Relaxed structures from a DFT study of an adatom of Ni on free-standing monolayer GaTe

They can include metastable forms and reference structures, such as a clean host or a free molecule. Learned potentials proposed many of the starting structures, and made any amorphous part.

A slab (Ga72NiTe72, net moment 2 μB), relaxed in HSE06:
145
Lattice="24.5458 0 0 -12.2729 21.2573 0 0 0 21" pbc="T T F"
Te -0.009 2.446 7.855
Te -10.159 20.027 7.855
Te 20.448 2.344 8.02
Te 4.091 2.362 7.999
Te 8.185 2.364 7.975
Te 12.275 2.361 7.979
Te 16.365 2.36 7.987
Te -2.055 5.912 7.99
Te 2.053 5.913 7.996
Te 6.139 5.906 7.975
Te 10.229 5.906 7.976
Te 14.317 5.903 7.978
Te 18.405 5.9 7.979
Te 8.182 9.45 7.98
Te 12.271 9.447 7.978
Te 16.362 9.447 7.976
Te -4.092 9.452 7.968
Te 0.001 9.454 7.97
Te 4.094 9.457 7.97
Te -6.133 12.987 7.968
Te -2.043 12.992 7.975
Te 2.051 12.996 7.981
Te 6.139 12.998 7.982
Te 10.227 12.993 7.988
Te 14.312 12.989 7.979
Te -8.18 16.521 7.99
Te -4.085 16.531 7.97
Te 0.007 16.535 7.981
Te 4.102 16.54 7.996
Te 8.196 16.547 8.033
Te 12.254 16.537 8.02
Te -6.125 20.078 7.995
Te -2.035 20.074 7.97
Te 2.054 20.075 7.982
Te 6.155 20.081 8.033
Te 10.199 20.06 8.037
Ga 0.056 0.032 9.022
Ga 8.201 0.002 9.228
Ga 16.359 0.003 9.25
Ga -2.038 3.54 9.221
Ga 2.022 3.521 9.221
Ga 6.147 3.549 9.233
Ga 10.23 3.545 9.229
Ga 14.318 3.543 9.234
Ga 18.4 3.547 9.249
Ga 0 7.097 9.227
Ga 4.102 7.101 9.229
Ga 8.185 7.087 9.229
Ga 12.273 7.086 9.23
Ga 16.36 7.085 9.23
Ga 20.44 7.097 9.229
Ga -6.136 10.628 9.224
Ga -2.046 10.63 9.225
Ga 2.047 10.631 9.228
Ga 6.137 10.635 9.23
Ga 10.228 10.628 9.234
Ga 14.316 10.626 9.23
Ga -4.09 14.17 9.225
Ga 0.002 14.173 9.23
Ga 4.095 14.175 9.24
Ga 12.272 14.162 9.249
Ga 16.367 14.153 9.229
Ga -10.225 17.722 9.221
Ga -6.127 17.708 9.227
Ga -2.042 17.714 9.227
Ga 2.05 17.716 9.24
Ga -8.212 21.247 9.219
Ga 0.006 21.255 9.23
Ga 20.451 0.007 9.326
Ga 8.182 14.166 9.251
Ga 6.136 17.714 9.275
Ga 10.231 17.709 9.327
Ga 1.177 0.678 11.146
Ga 4.093 0.011 11.689
Ga 8.205 -0.001 11.677
Ga 2.055 3.537 11.691
Ga 10.23 3.545 11.682
Ga 14.316 3.544 11.686
Ga 18.395 3.547 11.701
Ga 6.157 3.554 11.684
Ga 22.467 3.555 11.681
Ga -0.005 7.1 11.677
Ga 4.102 7.105 11.678
Ga 8.185 7.087 11.682
Ga 12.272 7.085 11.682
Ga 16.359 7.086 11.683
Ga 20.436 7.105 11.678
Ga -6.137 10.628 11.677
Ga -2.048 10.63 11.678
Ga 2.044 10.63 11.681
Ga 6.134 10.63 11.683
Ga 10.227 10.626 11.687
Ga 14.316 10.624 11.683
Ga 16.372 14.144 11.679
Ga -4.09 14.168 11.678
Ga -0.001 14.171 11.682
Ga 4.09 14.171 11.694
Ga 8.172 14.16 11.701
Ga 12.27 14.158 11.701
Ga -6.126 17.703 11.677
Ga -2.045 17.713 11.681
Ga 2.044 17.714 11.693
Ga 6.132 17.712 11.727
Ga 14.313 17.679 11.68
Ga 0.001 21.254 11.682
Ga 4.075 21.255 11.7
Ga 10.222 17.742 11.782
Ga 8.201 21.24 11.781
Te 4.104 2.369 12.94
Te 8.189 2.36 12.937
Te 12.27 2.36 12.934
Te 16.352 2.364 12.949
Te -2.064 5.926 12.916
Te 2.055 5.932 12.917
Te 6.138 5.911 12.938
Te 10.228 5.905 12.935
Te 14.315 5.906 12.937
Te 18.402 5.914 12.942
Te 8.179 9.446 12.935
Te 12.272 9.444 12.937
Te 16.364 9.448 12.932
Te -4.095 9.458 12.936
Te -0.003 9.454 12.935
Te 4.091 9.455 12.939
Te -6.129 12.982 12.936
Te -2.047 12.99 12.931
Te 2.04 12.988 12.937
Te 6.128 12.979 12.948
Te 10.224 12.979 12.95
Te 14.323 12.98 12.942
Te -8.172 16.506 12.916
Te -4.086 16.527 12.935
Te -0.005 16.53 12.937
Te -6.106 20.071 12.916
Te -2.038 20.072 12.939
Te 2.031 20.074 12.948
Te 20.446 2.382 12.961
Te 4.077 16.525 12.957
Te 8.166 16.498 12.968
Te 12.286 16.517 12.962
Te 6.097 20.08 12.967
Te -0.04 2.544 13.091
Te -10.085 19.949 13.092
Te 10.082 19.994 13.145
Ni 12.268 21.251 13.145

A slab (Ga72NiTe72, charge -1, net moment 1 μB), relaxed in r2SCAN+rVV10:
145
Lattice="24.3866 0 0 -12.1933 21.1194 0 0 0 21" pbc="T T F"
Te 8.124 2.338 8.021
Te 12.187 2.343 7.996
Te 16.251 2.342 7.995
Te 20.315 2.339 7.989
Te 4.076 2.353 8.029
Te -2.035 5.868 7.997
Te 2.021 5.874 7.978
Te 6.087 5.867 8.021
Te 10.15 5.86 8.003
Te 14.218 5.863 7.995
Te 18.286 5.861 7.996
Te -4.072 9.384 7.99
Te -0.01 9.378 8.008
Te 4.059 9.377 8.004
Te 8.123 9.382 7.996
Te 12.186 9.382 7.995
Te 16.251 9.383 7.991
Te -6.103 12.902 7.99
Te -2.039 12.903 7.989
Te 2.022 12.9 7.993
Te 6.082 12.893 7.987
Te 10.154 12.903 7.996
Te 14.219 12.906 7.996
Te -8.129 16.424 7.998
Te -4.076 16.422 8.008
Te -0.011 16.421 7.993
Te 4.051 16.418 7.996
Te 8.102 16.4 7.979
Te 12.183 16.425 7.989
Te -6.095 19.932 7.977
Te -2.043 19.946 8.004
Te 2.013 19.94 7.987
Te 6.06 19.936 7.979
Te 10.093 19.907 8.019
Te -0.015 2.277 8.112
Te -10.229 19.969 8.113
Ga 16.255 7.035 9.249
Ga 14.22 10.561 9.249
Ga 18.285 10.557 9.247
Ga -0.009 14.074 9.25
Ga 4.056 14.071 9.25
Ga 8.11 14.067 9.25
Ga 2.02 17.596 9.25
Ga 4.044 21.11 9.25
Ga 4.049 0.015 9.314
Ga 2.037 3.498 9.314
Ga 6.095 3.519 9.282
Ga 10.158 3.512 9.263
Ga 14.222 3.514 9.252
Ga 18.295 3.508 9.251
Ga 22.35 3.516 9.264
Ga -4.063 7.036 9.252
Ga 0.007 7.021 9.26
Ga 4.03 7.026 9.262
Ga 8.12 7.041 9.263
Ga 12.186 7.036 9.253
Ga -2.042 10.559 9.25
Ga 2.025 10.553 9.254
Ga 6.088 10.555 9.253
Ga 10.154 10.56 9.252
Ga -8.131 14.084 9.252
Ga -4.07 14.072 9.25
Ga 12.186 14.09 9.251
Ga -6.109 17.616 9.26
Ga -2.041 17.596 9.254
Ga 6.089 17.595 9.251
Ga 10.128 17.555 9.268
Ga 14.22 17.598 9.265
Ga -4.094 21.096 9.262
Ga -0.009 21.114 9.253
Ga 8.074 21.114 9.267
Ga 11.945 20.977 9.588
Ga 1.726 0.995 10.793
Ga -2.036 3.529 11.687
Ga 6.102 3.523 11.707
Ga 10.165 3.514 11.688
Ga 14.228 3.514 11.677
Ga 18.303 3.505 11.678
Ga -4.066 7.045 11.677
Ga -0.008 7.04 11.692
Ga 8.125 7.046 11.688
Ga 12.188 7.037 11.68
Ga 16.256 7.035 11.675
Ga 4.049 7.052 11.692
Ga -2.046 10.564 11.675
Ga 2.026 10.561 11.68
Ga 6.095 10.566 11.677
Ga 10.157 10.565 11.677
Ga 14.22 10.562 11.675
Ga 18.285 10.557 11.672
Ga -8.125 14.076 11.678
Ga -4.068 14.066 11.675
Ga -0.007 14.075 11.676
Ga 4.059 14.075 11.676
Ga 8.114 14.081 11.676
Ga 12.187 14.099 11.678
Ga -10.155 17.593 11.688
Ga -6.1 17.593 11.692
Ga -2.034 17.594 11.68
Ga 2.026 17.597 11.676
Ga 6.097 17.6 11.68
Ga 10.143 17.617 11.694
Ga -4.061 21.1 11.692
Ga 0.005 21.115 11.677
Ga 4.058 21.106 11.676
Ga 8.134 21.095 11.694
Ga 2.046 3.616 11.76
Ga -8.037 21.083 11.76
Ni 12.166 21.104 11.96
Te 8.143 2.337 12.947
Te 12.199 2.342 12.94
Te 16.257 2.34 12.928
Te 20.319 2.337 12.942
Te -0.024 2.367 12.913
Te -2.051 5.888 12.948
Te 6.095 5.883 12.947
Te 10.159 5.865 12.942
Te 14.222 5.863 12.933
Te 18.286 5.862 12.928
Te -4.077 9.391 12.936
Te -0.014 9.399 12.932
Te 4.067 9.404 12.938
Te 8.128 9.394 12.94
Te 12.189 9.386 12.933
Te 16.252 9.383 12.93
Te -6.099 12.894 12.936
Te -2.036 12.904 12.939
Te 2.025 12.907 12.935
Te 6.088 12.903 12.938
Te 10.155 12.909 12.928
Te 14.219 12.905 12.929
Te -8.119 16.4 12.948
Te -4.06 16.408 12.932
Te -0.003 16.419 12.935
Te 4.056 16.421 12.927
Te 8.11 16.407 12.939
Te 12.183 16.429 12.942
Te -10.155 19.917 12.914
Te -2.015 19.94 12.939
Te 2.025 19.94 12.938
Te 6.07 19.94 12.939
Te 10.152 19.941 12.881
Te 4.096 2.365 12.998
Te 2.031 5.958 13.022
Te -6.018 19.899 13.023

A slab (Ga72NiTe72, charge -1, net moment 1 μB), relaxed in r2SCAN+rVV10:
145
Lattice="24.3866 0 0 -12.1933 21.1194 0 0 0 21" pbc="T T F"
Te -9.986 19.85 7.682
Te 9.991 19.852 7.686
Te 0.001 2.448 7.775
Te 10.164 12.901 7.941
Te 14.225 12.901 7.941
Te 12.194 2.347 7.976
Te 20.35 2.349 8.04
Te 4.038 2.35 8.037
Te 8.123 2.353 7.963
Te 16.266 2.353 7.964
Te 6.096 5.859 7.968
Te 10.159 5.864 7.969
Te 14.23 5.864 7.97
Te 18.293 5.858 7.969
Te -4.056 9.375 7.967
Te 0.001 9.369 7.98
Te 4.058 9.376 7.966
Te 8.126 9.381 7.971
Te 12.194 9.384 7.96
Te 16.263 9.381 7.972
Te -6.087 12.895 7.951
Te -2.031 12.896 7.968
Te 2.032 12.896 7.968
Te 6.089 12.895 7.951
Te -8.122 16.417 7.968
Te -4.058 16.424 7.953
Te 0.001 16.426 7.963
Te 4.06 16.424 7.953
Te 8.125 16.418 7.97
Te 12.194 16.437 7.975
Te -2.026 19.947 7.956
Te 2.029 19.947 7.957
Te -6.098 19.959 7.99
Te 6.102 19.96 7.993
Te -2.024 5.824 8.054
Te 2.026 5.825 8.053
Ga 12.197 21.025 8.588
Ga 8.139 0.005 9.226
Ga 16.25 0.005 9.228
Ga 6.098 3.52 9.246
Ga 10.154 3.517 9.227
Ga 14.235 3.517 9.228
Ga 18.291 3.52 9.247
Ga 4.072 7.034 9.246
Ga 8.123 7.032 9.228
Ga 12.194 7.039 9.222
Ga 16.266 7.032 9.229
Ga 20.316 7.034 9.247
Ga -2.03 10.55 9.232
Ga 2.032 10.55 9.232
Ga -6.086 10.556 9.221
Ga 6.087 10.557 9.22
Ga 10.163 10.565 9.215
Ga 14.226 10.565 9.215
Ga -4.065 14.078 9.216
Ga 0.001 14.077 9.221
Ga 4.067 14.079 9.216
Ga 8.127 14.067 9.21
Ga 12.194 14.077 9.205
Ga 16.261 14.067 9.21
Ga -10.151 17.649 9.201
Ga -6.089 17.597 9.216
Ga -2.033 17.602 9.218
Ga 2.035 17.602 9.218
Ga 6.091 17.597 9.218
Ga 10.154 17.65 9.203
Ga -8.182 21.088 9.235
Ga 0.001 21.113 9.223
Ga 8.186 21.088 9.239
Ga -1.957 3.45 9.309
Ga 1.959 3.451 9.308
Ga 0.001 7.039 9.275
Ga -0.005 0.11 10.998
Ga 12.194 7.041 11.649
Ga -6.092 10.569 11.647
Ga 6.093 10.569 11.647
Ga 10.164 10.57 11.642
Ga 14.224 10.57 11.642
Ga -8.132 14.083 11.635
Ga -4.068 14.084 11.643
Ga 0.001 14.082 11.647
Ga 4.07 14.084 11.643
Ga 8.133 14.082 11.635
Ga 12.194 14.089 11.629
Ga -6.093 17.6 11.639
Ga -2.035 17.603 11.645
Ga 2.036 17.603 11.646
Ga 6.094 17.599 11.641
Ga 0 21.112 11.649
Ga 8.135 0.004 11.651
Ga 16.253 0.004 11.652
Ga 6.087 3.517 11.669
Ga 10.153 3.518 11.654
Ga 14.236 3.518 11.655
Ga 18.302 3.517 11.671
Ga 8.123 7.034 11.655
Ga 16.265 7.034 11.656
Ga -4.073 7.051 11.67
Ga 0.001 7.054 11.696
Ga 4.074 7.051 11.67
Ga -2.032 10.56 11.66
Ga 2.033 10.56 11.66
Ga -10.17 17.714 11.652
Ga 10.17 17.715 11.655
Ga -8.217 21.07 11.686
Ga 8.218 21.069 11.691
Ga -1.919 3.472 11.769
Ga 1.921 3.471 11.768
Te 12.194 16.449 12.842
Te 4.053 2.328 12.894
Te 8.129 2.348 12.923
Te 12.194 2.344 12.901
Te 16.259 2.348 12.925
Te 20.336 2.328 12.896
Te -2.049 5.892 12.922
Te 2.051 5.891 12.921
Te 6.103 5.866 12.931
Te 10.163 5.868 12.909
Te 14.225 5.868 12.909
Te 18.285 5.866 12.932
Te -4.072 9.404 12.922
Te 0.001 9.41 12.936
Te 4.073 9.404 12.922
Te 8.131 9.392 12.896
Te 12.194 9.392 12.901
Te 16.257 9.392 12.896
Te -6.099 12.913 12.903
Te -2.036 12.914 12.903
Te 2.037 12.913 12.903
Te 6.1 12.913 12.903
Te 10.168 12.913 12.9
Te 14.22 12.913 12.9
Te -8.143 16.434 12.86
Te -4.063 16.426 12.903
Te 0.001 16.431 12.9
Te 4.064 16.426 12.904
Te 8.144 16.433 12.861
Te -6.092 19.948 12.878
Te -2.027 19.944 12.911
Te 2.028 19.944 12.912
Te 6.091 19.947 12.88
Ni -0.004 0.084 13.127
Te -10.101 19.911 13.116
Te 10.097 19.907 13.126
Te 0.001 2.535 13.318

A slab (Ga72NiTe72, charge -1, net moment 1 μB), relaxed in HSE06:
145
Lattice="24.5458 0 0 -12.2729 21.2573 0 0 0 21" pbc="T T F"
Te 10.028 19.971 7.55
Te -10.029 19.972 7.552
Te 0 2.378 7.783
Te 10.224 12.98 7.847
Te 14.323 12.98 7.847
Te 8.166 2.368 7.898
Te 12.273 2.363 7.898
Te 16.379 2.368 7.896
Te 6.125 5.892 7.908
Te 10.222 5.901 7.895
Te 14.323 5.901 7.894
Te 18.421 5.893 7.906
Te -4.074 9.42 7.899
Te 0 9.413 7.922
Te 4.074 9.42 7.9
Te 8.173 9.435 7.889
Te 12.273 9.438 7.876
Te 16.373 9.435 7.889
Te -6.12 12.968 7.866
Te -2.04 12.972 7.892
Te 2.04 12.971 7.892
Te 6.12 12.968 7.865
Te -8.162 16.506 7.863
Te -4.079 16.527 7.865
Te 0 16.528 7.883
Te 4.079 16.526 7.864
Te 8.161 16.505 7.86
Te 12.274 16.544 7.856
Te -6.13 20.092 7.899
Te -2.041 20.078 7.879
Te 2.041 20.078 7.878
Te 6.129 20.091 7.895
Te 4.037 2.377 7.998
Te 20.509 2.378 7.995
Te -2.026 5.829 8.031
Te 2.026 5.828 8.032
Ga 12.271 21.017 8.574
Ga 8.19 0.002 9.143
Ga 16.355 0.002 9.141
Ga 10.217 3.539 9.146
Ga 14.328 3.539 9.145
Ga 8.171 7.076 9.148
Ga 12.273 7.082 9.137
Ga 16.375 7.076 9.147
Ga -6.121 10.616 9.133
Ga 6.121 10.616 9.134
Ga 10.226 10.63 9.119
Ga 14.32 10.63 9.119
Ga -8.173 14.152 9.108
Ga -4.09 14.167 9.124
Ga 0 14.166 9.136
Ga 4.09 14.167 9.124
Ga 8.173 14.152 9.107
Ga 12.273 14.174 9.09
Ga -6.128 17.71 9.113
Ga -2.046 17.714 9.128
Ga 2.047 17.714 9.128
Ga 6.129 17.71 9.11
Ga -10.207 17.766 9.064
Ga 10.207 17.765 9.061
Ga -8.238 21.215 9.133
Ga 8.236 21.216 9.128
Ga 0 21.251 9.138
Ga 6.126 3.538 9.181
Ga 18.42 3.539 9.178
Ga 0 7.076 9.232
Ga 4.088 7.068 9.183
Ga 20.458 7.068 9.182
Ga -2.04 10.612 9.158
Ga 2.041 10.612 9.158
Ga -1.937 3.439 9.303
Ga 1.936 3.438 9.304
Ga 0.009 0.208 10.971
Ga 12.273 14.186 11.539
Ga -10.251 17.841 11.54
Ga 10.253 17.84 11.537
Ga 8.184 0.001 11.592
Ga 16.363 0.001 11.59
Ga 6.118 3.54 11.629
Ga 10.218 3.539 11.599
Ga 14.328 3.539 11.598
Ga 18.428 3.54 11.627
Ga -4.101 7.107 11.628
Ga 4.101 7.108 11.629
Ga 8.175 7.082 11.601
Ga 12.273 7.087 11.588
Ga 16.371 7.082 11.6
Ga -6.135 10.644 11.586
Ga -2.045 10.633 11.612
Ga 2.046 10.633 11.612
Ga 6.136 10.644 11.587
Ga 10.229 10.641 11.572
Ga 14.317 10.641 11.572
Ga -8.186 14.184 11.557
Ga -4.096 14.18 11.578
Ga 0 14.176 11.588
Ga 4.097 14.18 11.577
Ga 8.187 14.184 11.556
Ga -6.139 17.718 11.562
Ga -2.05 17.718 11.582
Ga 2.051 17.718 11.581
Ga 6.14 17.718 11.56
Ga -8.271 21.214 11.611
Ga 8.271 21.215 11.606
Ga 0 21.251 11.59
Ga 0 7.104 11.68
Ga -1.906 3.493 11.799
Ga 1.906 3.493 11.8
Te 12.273 16.563 12.736
Te 12.273 2.359 12.838
Te 10.231 5.908 12.843
Te 14.315 5.907 12.843
Te 8.187 9.459 12.829
Te 12.273 9.457 12.825
Te 16.359 9.459 12.828
Te -6.147 13.008 12.827
Te -2.052 13.007 12.838
Te 2.052 13.008 12.838
Te 6.148 13.008 12.827
Te 10.235 13.006 12.809
Te 14.311 13.006 12.809
Te -4.097 16.537 12.827
Te 0.001 16.54 12.83
Te 4.099 16.538 12.826
Te -8.214 16.554 12.761
Te 8.215 16.556 12.76
Te -6.138 20.076 12.802
Te -2.042 20.073 12.842
Te 2.044 20.073 12.841
Te 6.141 20.076 12.8
Te 4.084 2.329 12.852
Te 20.462 2.329 12.85
Te 8.183 2.358 12.86
Te 16.363 2.358 12.858
Te 6.145 5.91 12.877
Te 18.401 5.909 12.875
Te -2.08 5.956 12.894
Te 2.08 5.957 12.895
Te -4.106 9.479 12.864
Te 0 9.488 12.891
Te 4.107 9.48 12.864
Te -10.185 20.049 12.994
Te 10.191 20.054 12.982
Ni 0.005 0.218 13.168
Te -0.001 2.697 13.45

A slab (Ga72NiTe72, charge -2), relaxed in r2SCAN+rVV10:
145
Lattice="24.3866 0 0 -12.1933 21.1194 0 0 0 21" pbc="T T F"
Te 10.049 19.879 7.935
Te 2.026 5.874 8.021
Te -4.067 9.382 8.049
Te -6.1 12.903 8.049
Te -2.037 12.901 8.048
Te 6.083 12.891 8.045
Te 8.106 16.394 8.049
Te -6.092 19.934 8.022
Te 2.014 19.938 8.045
Te 6.059 19.939 8.049
Te -0.003 2.28 8.086
Te 8.128 2.336 8.076
Te 12.193 2.341 8.058
Te 16.258 2.339 8.052
Te 20.333 2.329 8.051
Te 4.076 2.351 8.089
Te -2.031 5.856 8.06
Te 6.089 5.867 8.076
Te 10.154 5.86 8.063
Te 14.224 5.862 8.056
Te 18.295 5.858 8.053
Te -0.008 9.378 8.063
Te 4.063 9.376 8.063
Te 8.126 9.385 8.058
Te 12.19 9.384 8.056
Te 16.256 9.383 8.054
Te 2.024 12.898 8.054
Te 10.157 12.907 8.052
Te 14.222 12.912 8.053
Te -8.135 16.429 8.061
Te -4.075 16.42 8.063
Te -0.009 16.42 8.054
Te 4.051 16.416 8.052
Te 12.185 16.441 8.051
Te -2.04 19.946 8.063
Te -10.218 19.974 8.086
Ga -1.982 3.481 9.315
Ga 6.089 3.513 9.334
Ga 10.157 3.507 9.318
Ga 14.232 3.509 9.309
Ga 18.314 3.498 9.303
Ga -4.048 7.029 9.309
Ga 0.018 7.009 9.307
Ga 4.019 7.017 9.313
Ga 8.118 7.04 9.318
Ga 12.19 7.035 9.31
Ga 16.267 7.031 9.306
Ga 2.025 10.548 9.309
Ga -6.092 10.56 9.305
Ga -2.036 10.556 9.307
Ga 6.086 10.555 9.312
Ga 10.157 10.567 9.309
Ga 14.225 10.569 9.306
Ga -8.128 14.096 9.309
Ga -4.068 14.075 9.308
Ga -0.008 14.073 9.307
Ga 4.058 14.071 9.308
Ga 8.111 14.065 9.31
Ga 12.188 14.109 9.303
Ga -6.112 17.628 9.308
Ga -2.044 17.596 9.309
Ga 2.024 17.595 9.308
Ga 6.091 17.594 9.307
Ga 10.131 17.604 9.311
Ga -10.168 17.659 9.316
Ga -4.106 21.088 9.313
Ga -0.008 21.109 9.312
Ga 4.045 21.107 9.31
Ga 8.12 21.088 9.311
Ga 3.998 0.008 9.367
Ga 2.008 3.457 9.366
Ga 11.808 20.894 9.68
Ga 1.633 0.941 10.748
Ga -1.963 3.472 11.742
Ga 10.164 3.508 11.743
Ga 14.239 3.508 11.734
Ga 18.326 3.493 11.728
Ga -4.048 7.031 11.734
Ga 0 7.025 11.74
Ga 4.037 7.033 11.743
Ga 8.122 7.044 11.743
Ga 12.192 7.037 11.736
Ga 16.269 7.03 11.732
Ga -6.093 10.56 11.731
Ga -2.04 10.558 11.733
Ga 2.026 10.554 11.735
Ga 6.092 10.565 11.736
Ga 10.16 10.573 11.734
Ga 14.225 10.571 11.732
Ga -8.126 14.095 11.734
Ga -4.068 14.07 11.733
Ga -0.006 14.074 11.734
Ga 4.062 14.076 11.735
Ga 8.117 14.087 11.734
Ga 12.19 14.121 11.729
Ga -6.107 17.604 11.74
Ga -2.038 17.593 11.735
Ga 2.03 17.596 11.735
Ga 6.102 17.6 11.734
Ga -10.166 17.681 11.743
Ga 10.154 17.699 11.746
Ga -4.082 21.095 11.743
Ga 0.004 21.109 11.736
Ga 4.067 21.102 11.734
Ga 8.213 21.06 11.746
Ga 6.093 3.515 11.758
Ga 2.002 3.554 11.809
Ga -8.111 21.073 11.809
Ni 12.145 21.089 11.94
Te -0.012 2.285 13.021
Te 8.142 2.335 12.998
Te 12.204 2.341 12.993
Te 16.269 2.339 12.982
Te 20.341 2.321 12.97
Te 4.091 2.359 13.03
Te -2.036 5.862 12.987
Te 6.095 5.88 12.997
Te 10.161 5.864 12.994
Te 14.228 5.862 12.986
Te 18.296 5.853 12.981
Te -4.071 9.384 12.991
Te -0.011 9.39 12.984
Te 4.066 9.393 12.99
Te 8.131 9.395 12.993
Te 12.193 9.388 12.986
Te 16.256 9.383 12.982
Te -6.099 12.898 12.991
Te -2.036 12.902 12.993
Te 2.027 12.904 12.988
Te 6.089 12.902 12.997
Te 10.162 12.916 12.982
Te 14.219 12.915 12.981
Te -8.132 16.421 12.988
Te -4.065 16.412 12.985
Te -0.003 16.419 12.988
Te 4.059 16.42 12.985
Te 8.124 16.418 12.975
Te 12.183 16.452 12.97
Te -2.024 19.94 12.991
Te 2.027 19.938 12.997
Te 6.089 19.943 12.975
Te -10.218 19.964 13.022
Te 10.195 19.963 13.027
Te 2.026 5.927 13.064
Te -6.045 19.907 13.065

A slab (Ga72NiTe72), relaxed in r2SCAN+rVV10:
145
Lattice="24.3866 0 0 -12.1933 21.1194 0 0 0 21" pbc="T T F"
Te -0.014 2.34 7.947
Te 8.129 2.346 7.947
Te 12.194 2.346 7.946
Te 16.259 2.344 7.95
Te 20.337 2.34 7.946
Te -2.032 5.87 7.944
Te 2.029 5.868 7.95
Te 6.097 5.867 7.942
Te 10.161 5.867 7.945
Te 14.226 5.867 7.942
Te 18.293 5.868 7.95
Te 4.063 9.388 7.947
Te 8.128 9.388 7.945
Te 12.194 9.388 7.945
Te 16.26 9.388 7.947
Te 6.096 12.908 7.946
Te 10.161 12.908 7.943
Te 14.227 12.908 7.947
Te -10.158 19.945 7.941
Te 6.095 19.946 7.942
Te 10.161 19.962 7.947
Te 4.063 2.344 7.951
Te -4.064 9.387 7.951
Te 0 9.387 7.951
Te -6.096 12.908 7.952
Te -2.032 12.907 7.951
Te 2.033 12.908 7.952
Te -8.129 16.428 7.953
Te -4.064 16.427 7.951
Te 0 16.427 7.951
Te 4.065 16.428 7.952
Te 8.127 16.43 7.95
Te 12.196 16.43 7.951
Te -6.097 19.947 7.952
Te -2.032 19.947 7.952
Te 2.033 19.947 7.951
Ga 0.006 -0.002 9.215
Ga 8.129 0.001 9.21
Ga 12.195 0.001 9.21
Ga 20.319 0 9.217
Ga -2.032 3.525 9.219
Ga 2.019 3.513 9.189
Ga 6.098 3.523 9.205
Ga 10.161 3.52 9.205
Ga 14.225 3.523 9.205
Ga 18.304 3.513 9.188
Ga -4.059 7.04 9.211
Ga -0.004 7.04 9.21
Ga 4.066 7.041 9.205
Ga 8.129 7.041 9.203
Ga 12.194 7.041 9.202
Ga 16.256 7.04 9.205
Ga -6.096 10.56 9.209
Ga -2.032 10.561 9.21
Ga 2.032 10.56 9.21
Ga 6.096 10.561 9.205
Ga 10.161 10.561 9.203
Ga 14.226 10.561 9.205
Ga -8.129 14.081 9.21
Ga -4.064 14.081 9.211
Ga 0 14.081 9.211
Ga 4.066 14.081 9.21
Ga 8.13 14.079 9.205
Ga 12.193 14.079 9.205
Ga -10.16 17.606 9.211
Ga -6.096 17.6 9.211
Ga -2.032 17.6 9.211
Ga 2.032 17.6 9.21
Ga 6.096 17.606 9.21
Ga 10.161 17.616 9.19
Ga -8.132 21.116 9.211
Ga 4.068 21.116 9.21
Ga 4.055 0.003 11.638
Ga 8.127 0.002 11.636
Ga 12.196 0.002 11.636
Ga 16.266 0.002 11.637
Ga 2.016 3.511 11.612
Ga 6.099 3.524 11.631
Ga 10.161 3.52 11.631
Ga 14.224 3.524 11.63
Ga 18.307 3.511 11.611
Ga -4.062 7.034 11.637
Ga -0.002 7.033 11.637
Ga 4.068 7.041 11.631
Ga 8.13 7.041 11.629
Ga 12.193 7.041 11.628
Ga 16.255 7.041 11.63
Ga -6.096 10.559 11.636
Ga -2.032 10.559 11.636
Ga 2.032 10.559 11.636
Ga 6.096 10.561 11.631
Ga 10.161 10.561 11.629
Ga 14.227 10.561 11.632
Ga -8.131 14.083 11.636
Ga -4.064 14.081 11.637
Ga 0 14.081 11.637
Ga 4.067 14.083 11.636
Ga 8.13 14.077 11.631
Ga 12.192 14.077 11.631
Ga -10.168 17.609 11.638
Ga -6.098 17.601 11.637
Ga -2.032 17.6 11.637
Ga 2.033 17.601 11.636
Ga 6.103 17.608 11.637
Ga 10.161 17.62 11.613
Ga 20.33 0.006 11.654
Ga 24.379 0.005 11.653
Ga 22.354 3.514 11.657
Ni 22.354 1.174 12.257
Te 8.129 2.35 12.892
Te 12.194 2.35 12.892
Te 4.061 2.355 12.88
Te 16.262 2.355 12.88
Te -2.032 5.85 12.899
Te 2.037 5.86 12.881
Te 6.099 5.869 12.89
Te 10.161 5.868 12.888
Te 14.223 5.869 12.89
Te 18.286 5.86 12.88
Te -4.063 9.383 12.894
Te -0.001 9.383 12.894
Te 4.066 9.386 12.892
Te 8.13 9.387 12.888
Te 12.193 9.387 12.888
Te 16.257 9.386 12.892
Te -6.098 12.907 12.893
Te -2.032 12.906 12.895
Te 2.034 12.907 12.893
Te 6.099 12.906 12.893
Te 10.161 12.905 12.89
Te 14.224 12.906 12.893
Te -8.133 16.432 12.894
Te -4.065 16.428 12.896
Te 0.001 16.428 12.896
Te 4.068 16.432 12.894
Te 8.137 16.426 12.881
Te 12.185 16.427 12.881
Te -6.102 19.949 12.894
Te -2.032 19.948 12.893
Te 2.037 19.948 12.894
Te -10.179 19.958 12.901
Te 6.114 19.958 12.899
Te 0.068 2.388 13.058
Te 20.254 2.388 13.059
Te 10.161 19.868 13.058
